1. ZnGeP₂(110)/CuInS₂(110) heterostructure: r2SCAN+rVV10 (remark: not checked against measurements) valence band lineup (film measured from the substrate) -0.16 eV, conduction band lineup (film measured from the substrate) 0.89 eV
2. GeS(001)/AlF₃(011̄2) heterostructure: r2SCAN+rVV10 with HSE06 band edges valence band lineup (film measured from the substrate) 7.61 eV, conduction band lineup (film measured from the substrate) -1.45 eV
3. MgBe₂N₂(0001)/BaZnO₂(0001) heterostructure: r2SCAN+rVV10 with HSE06 band edges valence band lineup (film measured from the substrate) 1.28 eV, conduction band lineup (film measured from the substrate) 2.72 eV
4. Pnma NaMgF3(010) on F-43m ZnSe(110): r2SCAN+rVV10 with HSE06 band edges valence band lineup (film measured from the substrate) -4.45 eV, conduction band lineup (film measured from the substrate) 2.82 eV
5. BaO₂(001)/BaSnO₃(100) heterostructure: r2SCAN+rVV10 with HSE06 band edges valence band lineup (film measured from the substrate) 0.69 eV, conduction band lineup (film measured from the substrate) 1.97 eV
6. cubic ZrO₂(110)/SrO₂(001) heterostructure: r2SCAN+rVV10 with HSE06 band edges valence band lineup (film measured from the substrate) -0.89 eV, conduction band lineup (film measured from the substrate) -0.60 eV
7. Sb₂Se₃(100)/CoAsS(010) heterostructure: r2SCAN+rVV10 with HSE06 band edges valence band lineup (film measured from the substrate) 0.15 eV, conduction band lineup (film measured from the substrate) -0.29 eV
8. Cc Cu2SiS3(010) on Pbcm TlF(100): r2SCAN+rVV10 with HSE06 band edges valence band lineup (film measured from the substrate) -0.02 eV, conduction band lineup (film measured from the substrate) -1.01 eV